amorphous phase of In-Ga-Zn-O with 1:4:1 cation stoichiometry, Ga atom (neighbours O at 1.88, 1.90 and 1.98 Å; H at 2.16 Å; nearest metal Ga at 2.64 Å; 1.57 Å from the defect) at an O vacancy with one H 2.2 Å away (charge 0; as H on metal; the missing O was bonded to 3 Ga; the metals nearest to the vacant site are Ga at 1.6 Å, Ga at 1.7 Å, Ga at 2.4 Å, Ga at 3.7 Å and Ga at 3.7 Å) by r2SCAN (remark: not checked against measurements; a learned potential made the glass; this method's Ga and In couplings were 30 to 70% too small in two measured radicals; the isotropic part lacks core polarization; this form is never the stable one in HSE06) → A_iso(⁶⁹Ga) 1616 MHz, gallium-69 principal hyperfine value of least magnitude 1566 MHz, intermediate-magnitude principal value of the ⁶⁹Ga hyperfine tensor 1573 MHz, ⁶⁹Ga hyperfine coupling Azz (largest-magnitude principal value) 1708 MHz
low-density a-InGaZnO₄ (ρ = 4.75 g/cm³), metal with the most spin at an O vacancy holding one H (charge 0; with one electron trapped on metals) by LAK on r2SCAN geometries (remark: not checked against measurements; a learned potential made the glass; the isotropic part lacks core polarization; such forms are almost never the stable ones; most sites may ionize in a larger cell) → isotropic ⁶⁹Ga hyperfine coupling, mean over 5 sites where that is Ga 2577 MHz, minimum isotropic hyperfine coupling constant of ⁶⁹Ga over 5 sites where that is Ga 1703 MHz, highest isotropic hyperfine constant a_iso for ⁶⁹Ga of 5 sites where that is Ga 4351 MHz, site-to-site 1σ variation in the isotropic hyperfine coupling of ⁶⁹Ga over the 5 sites where that is Ga 1050 MHz